Calculations on cleavage fracture on a (111) plane decorated with As_Rh substitutional defects in Rh (Fm-3m, No. 225) (4.0 As atoms/nm² (1 per 4 primitive surface cells), charge-neutral supercell, cleaved between atomic layers 2.19 Å apart) with RPBE on rescaled r2SCAN geometries (remark: not checked against measurements) yield a change in unrelaxed cleavage energy per As atom with respect to the pristine crystal of -1.15 eV, an ideal cleavage strength (rigid separation, estimated at the opening where the r2SCAN stress peaks) of 24.3 GPa and a relative shift of the maximum traction from the pure-crystal value, estimated at the opening of maximum traction in r2SCAN of -18.4 %.